With HSE, we obtain for S substituting for P in SrGe2P2 in R-3m (1 in 14) (remark: doubtful: it includes the strain energy of another functional's geometry) an energy of substitution of -0.1 eV.
With r²SCAN, we obtain for V_Au^× in CuAuCa2 in P4/mmm (32 atoms per supercell) a N(E) within ~0.4 eV of E_F of 0.633 states/eV per atom.
Calculations on a (110)-cut slab of AlCr (film thickness ~11 Å) with PBEsol+DMFT yield a largest persistent d-electron local moment in the paramagnet of 3.021 μB and a maximum instantaneous local moment of a d shell of 3.408 μB.
With PET-MAD-S 1.6 (machine-learned potential), we obtain for the (001) surface of MgCuP in P4/nmm (18.3 Å film) an E_surf of 0.9 J/m².
Calculations on the (11-20) surface of Ga3BN2P2 in P3m1 (8.3 Å film) with r²SCAN yield a calculated smallest direct gap of 1.033 eV.
With r²SCAN, we obtain for the (110) face of tetragonal GeP in I4mm (7.5 Å thick film) an average nearest-neighbor distance of 2.369 Å, a z_max − z_min of the slab's atomic positions of 5.039 Å and a minimum atomic pair distance r_min of 2.359 Å.
Calculations on MgCaP2Se6 in R3 with vdW-DF-cx yield a calculated bandgap energy of 2.4 eV.
Calculations on Zr_Sc in Al8NiSc2 in P4/mmm (1 of 8 replaced) with HSE yield a N(E) within ~0.4 eV of E_F of 0.264 states/eV per atom.
With WC, we obtain for the (110) face of RhZrAs in F-43m (4.3 Å thick film) an electron affinity χ of 3.4 eV.
With PET-MAD-S 1.6 (machine-learned potential), we obtain for Sn2Zn2CaBa in P-3m1 (remark: doubtful: it relaxed to a cell whose proportions differ from the given one's by over 8%) a lowest optical phonon frequency at Γ (imaginary shown as negative) of 60.52 1/cm.
With r²SCAN, we obtain for Li_Pd (next to 4 Au, 7 Pd and 1 W) in AuPd4W in Pmmm (1 of 24 replaced) an energy of substitution of -0.5 eV.
Calculations on V_Ti^× in CuIr2Ti in P4/mmm (32-atom cell, chemical potentials of the pure elements) with GGA-PBEsol yield a ΔE_f of 4.7 eV.
With GGA-PBEsol, we obtain for Ni_Co^× (site 1 of 3) in Ni3PdCo3 in I4mm (35 atoms per supercell) an average outward movement of the atoms coordinating the defect site of 0.005 Å and a maximum host-atom displacement of 0.007 Å.
With HSE, we obtain for the (11-20) face of SnAu2Sb in R-3m (6.1 Å thick film) (remark: doubtful: it includes the strain energy of another functional's geometry) an E_surf of 0.6 J/m².
With PET-OMat-S (machine-learned potential), we obtain for GaAl3Sb2As2 in Amm2 a bulk elastic modulus of 56 GPa.
Calculations on Co_Pd^× in antiperovskite PdCo3N (35 atoms per supercell) with HSE (remark: doubtful: the cells may be in different spin or electronic states, so their differences needn't come from the stated change) yield a total magnetic moment per cell of 42.89 μB and a maximum local spin moment of 2.099 μB.
Calculations on Cu_Mg^× (12-fold site) in CuScMg2 in P4mm (32 atoms per supercell) with GGA-PBEsol yield a N(E) within ~0.4 eV of E_F of 0.649 states/eV per atom.
Calculations on W2Pt6Cu3Ag in I4mm with GGA-PBEsol yield a mean atomic volume of 14 Å³/atom.
With GGA-PBEsol, we obtain for IrTiGe in Pnma a mean atomic volume of 15 Å³/atom.
With HSE, we obtain for a neutral Hf-on-Mo antisite (site 2 of 2) in HfMo2N3 in P6322 (36-atom cell, from the pure elements) (remark: doubtful: it includes the strain energy of another functional's geometry) a ΔE_f of -2.2 eV.
With PBEsol+DMFT, we obtain for Nb_Sc (12-fold site) in Sn2Sc6Si in P31m (1 of 18 replaced) a largest persistent d-electron local moment in the paramagnet of 0.283 μB and a maximum instantaneous local moment of a d shell of 1.815 μB.
With r²SCAN, we obtain for Cu_Pt in AuPt2Sc3 in P4/mmm (1 of 8 replaced) a N(E) within ~0.4 eV of E_F of 0.595 states/eV per atom.
With GGA-PBEsol, we obtain for the (100) face of Sn5Mo in I4/mcm (3.6 Å thick film) an E_surf of 0.9 J/m².
With r²SCAN, we obtain for V_In^× in InBiF6 in R-3 (32 atoms per supercell) a total magnetic moment per cell of 3 μB and a maximum local spin moment of 0.281 μB.
With PBEsol+DMFT, we obtain for W2Mo4Si3 in C2 a largest persistent d-electron local moment in the paramagnet of 0.090 μB, a maximum instantaneous local moment of a d shell of 1.761 μB and a quasiparticle mass enhancement 1/Z of 1.075.
With r²SCAN, we obtain for the (100) face of MoV2Nb8 in C2/m (22.6 Å thick film) a N(E) within ~0.2 eV of E_F of 1.304 states/eV per atom.
Calculations on Ti substituting for In in InAl4BAs6 in P3m1 (1 in 4) with GGA-PBEsol (remark: doubtful: it includes the strain energy of another functional's geometry) yield an energy of substitution of -0.3 eV.
With mTASK, we obtain for the (110) face of GaZn2Hf2 in Cmmm (8.0 Å thick film) a workfunction of 3.3 eV.
Calculations on the (001) surface of BaCdO2 in Pnma (11.9 Å film) with GGA-PBEsol yield an electron affinity χ of 3.9 eV.
Calculations on CuPd2Zr in I4/mmm with r²SCAN yield an E_f of -0.6 eV atom⁻¹.
With GGA-PBEsol, we obtain for Co_Pd (10-fold site) in Pd6Ca2Sb in C2/m (1 of 24 replaced) an energy of substitution of 1.2 eV.
With HSE, we obtain for Mn_Ti in InTi2 in I4/mmm (1 of 18 replaced) a N(E) within ~0.4 eV of E_F of 0.497 states/eV per atom.